{"compound": "CoPt2Ni", "space_group": "P-1", "method": "DFT-HSE06", "net magnetization [Bohr magnetons per atom]": 0.86}